Calculations on Li6Pr3Bi3Te4O24 in I4132 with DFT (r2SCAN) (remark: 4f moments left out) yield a net magnetization of 0.0 Bohr magnetons per atom.

Calculations on Ti4Be2ZnB4 in Cmmm with DFT (PBEsol) yield a net magnetization of 0.0 Bohr magnetons per atom.

With hybrid DFT (HSE06), we obtain for CeHf7O16 in P-1 a net magnetization of 0.0 Bohr magnetons per atom.

With vdW-DF-cx, we obtain for 2H epsilon-GaSe a net magnetization of 0.0 Bohr magnetons per atom.

Calculations on NbAu4 in I4/m with DFT (r2SCAN) yield a net magnetization of 0.2 Bohr magnetons per atom.

Calculations on TlRh5S8 in C2/m with DFT (r2SCAN) yield a net magnetization of 0.0 Bohr magnetons per atom.

With DFT (r2SCAN), we obtain for the Ti-Mo-Tc compound Ti2Mo9Tc in P-3m1, trigonal a net magnetization of 0.0 Bohr magnetons per atom.

With rev-vdW-DF2, we obtain for LuTe3 (lutetium telluride) in Cmcm, orthorhombic a net magnetization of 0.0 Bohr magnetons per atom.